Simulation summary

Crystal  Space group  Theory  Result
Np2F9  P422  DFT-r2SCAN  magnetic moment per atom 0.45 μB/atom
antiperovskite MgCo3C  No. 221  r²SCAN with spin-orbit coupling in second variation  orbital magnetic moment of the most magnetic atom (r2SCAN) 0.049 μ_B
RaAl2Se4  No. 97  HSEsol  magnetic moment per atom 0.00 μB/atom
EuHg2Bi  No. 225  r²SCAN+rVV10  mass density 11.63 g cm⁻³; E_hull (compound itself excluded from the hull) 45 meV atom⁻¹; cohesive energy 2.11 eV per atom; total DOS at the Fermi energy 0.71 per eV per atom
CdV2O5Cl2  No. 12  r²SCAN+rVV10  incompressibility 60 GPa
NiCo(SeO3)2  No. 14  DFT-r2SCAN  theoretical lowest direct bandgap 1.74 eV
K2MgCrF6  No. 139  DFT-HSE06  band gap narrowing due to parallel spin alignment (HSE06) 0.06 eV; HSE06 electronic gap with all magnetic moments aligned parallel 4.27 eV
CuCr2Se2SCl  No. 76  DFT-r2SCAN  formation enthalpy -0.89 eV per atom
In2Bi  No. 194  DFT-r2SCAN  incompressibility 41 GPa
KNaHfO3  No. 15  DFT-r2SCAN  magnetic moment per atom 0.00 μB/atom
CuPuO2(OH)4·2H2O  P1  r²SCAN+rVV10  highest magnetic moment on any atom 1.76 μ_B; spontaneous magnetization 0.00 T; FM stabilisation energy against the most favourable competing order -2 meV per magnetic atom
RbZrS2  No. 194  DFT-r2SCAN  mass density 4.22 g cm⁻³; cohesive energy 4.81 eV per atom; total DOS at the Fermi energy 0.42 per eV per atom
Ca5Pt9Si4  R-3m  DFT-r2SCAN  mass density 10.84 g cm⁻³; cohesive energy 5.50 eV per atom; total DOS at the Fermi energy 0.35 per eV per atom
RbCuHf2Te5  No. 63  DFT-r2SCAN  mean atomic volume 33.2 Å3/atom
arsenic  No. 64  DFT-PBE  magnetic moment per atom 0.00 μB/atom
Hg2GeSe4  No. 82  r²SCAN+rVV10  formation enthalpy -0.28 eV per atom
CsBi  No. 14  r²SCAN+rVV10  mean atomic volume 49.0 Å3/atom
NdHo3S6  No. 11  DFT-r2SCAN  formation enthalpy -2.42 eV per atom
Mn2CrOsO6  No. 146  r²SCAN+U  mass density 7.00 g cm⁻³
(CO2)(Br2)  No. 12  r²SCAN+rVV10  mean atomic volume 24.6 Å3/atom
CaRhTe  P63/mmc  DFT-PBE  mass density 6.17 g cm⁻³; cohesive energy 4.17 eV per atom; total DOS at the Fermi energy 0.83 per eV per atom
TlTiB2O5F  No. 9  DFT-r2SCAN  formation enthalpy -2.65 eV per atom
RhIn4  No. 38  DFT-r2SCAN  mean atomic volume 23.1 Å3/atom
MnIrP  No. 129  r²SCAN+rVV10  mean atomic volume 14.3 Å3/atom